Simulation summary

| Formula | Space group | System | Method | Remark | Result |
|---|---|---|---|---|---|
| the gas-phase dissociative ionization e⁻ + (SiMe2OMe)2O → (CH3)2SiOSi(CH3)2OCH3⁺ (rearranged) + OCH3 + 2 e⁻ | - | parent molecule: 1,3-dimethoxytetramethyldisiloxane | B2GP-PLYP-D3(BJ)//ωB97X-D3(BJ) | not checked against measurements | thermodynamic energy threshold E_thr at 0 K 9.97 eV |
| hydroxylated wurtzite ZnO(0001), with 5.6 bridging OH per nm² | - | C atom (in C3H9Si; bonded to 3 H and Si; one of 3 alike) of the adsorbed product of the step O-H* + SiMe3(NMe2) → O-SiMe3* + HNMe2, coverage 0.92 per nm² | r2SCAN ΔSCF on r2SCAN+rVV10 geometries | not checked against measurements; the slab has an unscreened polarization field; the product may have lower forms | C 1s core-level shift relative to C bonded to 3 H and one Si in gas-phase SiMe3(NMe2) -1.87 eV; initial-state C 1s CLS (ref.: C bonded to 3 H and Si in gas-phase DMATMS) -0.61 eV; final-state term of ΔEB(C 1s) relative to C bonded to 3 H and Si in gaseous (CH3)3SiN(CH3)2 -1.26 eV |
| Al/Rh-terminated RhAl(110) with one Rh atom 0.2 Å below the surface replaced by O | - | off-site relaxation of O | rev-vdW-DF2 | metastable, as the impurity lies lower away from the site | Δz of O from the topmost clean-surface atoms (positive outward) 0.03 Å; off-site relaxation distance of oxygen 1.20 Å; minimum O–Al interatomic distance 1.97 Å; minimum O–Rh interatomic distance 2.16 Å; Bader charge on O -1.54 e; maximum displacement of the host atoms 0.34 Å |
| SiO₂/GaN system (polar GaN orientations) | - | Ga dangling bond (backed by three N) (charge 0; spin moment 1 μB; 0.6 Å into the GaN from the interface at the Ga face (0001) of GaN; nearest its centre are Ga at 0.0 Å, N at 2.0 Å and N at 2.0 Å) in a stack | PBEsol on HSE06 geometries | atoms' shifts narrowly missed their lab check; one small model of the interface | initial-state contribution to the defect-induced Ga 2p binding-energy shift of an atom 0.0 Å from the defect's center 0.33 eV; defect-induced initial-state N 1s binding-energy shift for one atom 2.0 Å from the defect center (lower-valued of 2 site types at that distance) 0.03 eV; defect-induced ΔEB(N 1s) (initial state, averaged over 2 atoms 2.0 Å from the defect center, higher of 2 distinct values there) 0.11 eV; defect-induced Ga 2p core-level binding energy shift (initial-state approximation, mean of 3 atoms at 3.1 Å from the defect centre) 0.00 eV; defect-induced Ga 2p core-level binding energy shift (initial-state approximation, mean of 4 atoms at 3.2 Å from the defect centre) 0.03 eV; initial-state contribution to the defect-induced O 1s binding-energy shift of an atom 3.2 Å from the defect's center 0.03 eV |
| Pd₂Si | P6̄2m, hexagonal | freestanding nanowire (growth direction [0001], diameter 0.96 nm), 18 atoms/cell, cell formula Pd₁₂Si₆, 300 K, I ∥ wire axis | PBEsol + non-self-consistent spin-orbit coupling on rescaled r2SCAN geometries | not checked against measurements | ballistic-limit conductance (chemical potential shift Δμ = -0.2 eV) 5.58 G₀; ballistic-limit conductance (chemical potential shift Δμ = -0.1 eV) 6.56 G₀; ballistic-limit conductance (chemical potential shift Δμ = +0.1 eV) 5.22 G₀; ballistic-limit conductance (chemical potential shift Δμ = +0.2 eV) 5.05 G₀ |
| BF₃ adsorbed on OH-terminated amorphous InGaZnO₄ (6.9 OH nm⁻²) | - | molecular adsorption, coverage 0.86 nm⁻² | RPBE-D3//r2SCAN+rVV10 | not checked against measurements; partly dissociated, with a bond stretched by over 18%; one small patch, and a learned potential made the glass; the surface is metastable, as it has a lower form; a bond of the surface opens | adsorption energy, defined as E(adsorbate/surface) − E(surface) − E(free adsorbate) -1.46 eV |
| HfO₂/SiO₂ on a Si(110) substrate | - | Si dangling bond (backed by three Si, a centre of the Pb family) near the interface, at a depth of 0.9 Å in Si, measured from interface 4 between its lower (110) face and SiO₂ | r2SCAN | one site in one model; one charge is only metastable; the same calculation in HSE06 failed its lab check | ε(+1/0) − E_VBM, Si -0.06 eV |
| hcp Ca | - | after r2SCAN structural relaxation | LAK + Boltzmann transport with a constant mean free path | the same calculation in r2SCAN missed its lab check; the mean Hall coefficient's sign depends on the scattering that is assumed | ordinary low-field Hall coefficient RH for B ∥ a at 295 K (negative for electrons) -0.316 ×10⁻¹⁰ m³/C; normal Hall coefficient at 295 K in a weak magnetic field parallel to c (negative for n-type conduction) -0.397 ×10⁻¹⁰ m³/C; orientationally averaged weak-field ordinary Hall coefficient at 295 K -0.343 ×10⁻¹⁰ m³/C |
| asymmetric 48.9° grain boundary (1 -4 0)/(-10 -2 7) (Σ51) in fcc Rh | - | - | r2SCAN + Landauer transport | this method missed its lab check | ASR (area-specific resistance) 0.455 fΩ m²; mean reflection coefficient for electrons arriving from the (1 4̄ 0) grain 52.2 %; mean reflection coefficient for electrons arriving from the (1̄0 2̄ 7) grain 51.3 %; Landauer conductance per unit area 1.136 ×10¹⁵ S/m² |
| pair of neutral Ar and Xe atoms in vacuum | - | lowest-energy state found, ratio of the interatomic potential to the unscreened nuclear repulsion | scalar-relativistic r2SCAN | this method missed its lab check on noble gases' repulsion below 80 eV | screening function at r = 0.6 Å 0.0432; screening function at r = 0.7 Å 0.0306; screening function at r = 0.8 Å 0.0228; screening function at r = 0.9 Å 0.0174; screening function at r = 1 Å 0.0135; screening function at r = 1.1 Å 0.0105 |
| W | Im3̄m, cubic | zinc on the tungsten site at a pure edge dislocation with Burgers vector along ⟨100⟩, Burgers vector b = ⟨100⟩, ξ = ⟨011⟩, glide on (011), linear defect density of 1 per 8.9 Å | PBEsol | - | nearest-neighbor distance of Zn at the dislocation core 2.52 Å; q_Löwdin(Zn) at the dislocation core 1.11 e; distance of the lowest-energy site from the dislocation core centre 1.6 Å; Voronoi excess volume of its most favourable core site before segregation -5.7 % |
| NH₂- and NH-covered beta-phase Si₃N₄(0001) (6.0 and 6.0 per nm², respectively) | - | surface N atom (bonded to H and Si, and to Si of the adsorbate; accepting an H bond from N, donating an H bond to N; level with the adsorbate-free surface's top heavy atom) beside the adsorbed product of the step N-H* + SiPh(OMe)3 → N-SiPh(OMe)2* + MeOH, adsorbed at a surface density of 0.67 × 10¹⁴ per cm² | r2SCAN ΔSCF on r2SCAN+rVV10 geometries | its lab check passed, but had no case like this; the product may have lower forms | N 1s binding energy (referenced to the vacuum level of the adsorbate-free surface, calibrated to one measured line) 401.37 eV; N 1s core-level shift with respect to the substrate line 0.95 eV; initial-state component of the N 1s binding energy shift with respect to the substrate line 0.55 eV; final-state contribution to the N 1s core-level shift relative to the substrate peak 0.40 eV |